Computed values

HSE06 + transition-state theory with r2SCAN prefactors predicts that H_i in a-In-Ga-Zn-O (In:Ga:Zn = 4:1:1) (N = 174 atoms, sample 3) (remark: a learned potential made the glass; the activation energy is too high, to judge by measurements) has a common logarithm of the defect's diffusion coefficient in cm² s⁻¹, charge state +1, 100 °C of -17.4, a common logarithm of the defect's diffusion coefficient in cm² s⁻¹, charge state +1, 200 °C of -14.3, a common logarithm of the defect's diffusion coefficient in cm² s⁻¹, charge state +1, 300 °C of -12.2 and a common logarithm of the defect's diffusion coefficient in cm² s⁻¹, charge state +1, 400 °C of -10.7.

r2SCAN + transition-state theory predicts that interstitial hydrogen in amorphous Ga2O3 (N = 180 atoms, sample 6) (remark: a learned potential made the glass; the activation energy is too high, to judge by measurements) has a common logarithm of the defect's diffusion coefficient in cm² s⁻¹, charge state +1, 100 °C of -22.5, a common logarithm of the defect's diffusion coefficient in cm² s⁻¹, charge state +1, 200 °C of -18.1, a common logarithm of the defect's diffusion coefficient in cm² s⁻¹, charge state +1, 300 °C of -15.2 and a common logarithm of the defect's diffusion coefficient in cm² s⁻¹, charge state +1, 400 °C of -13.2.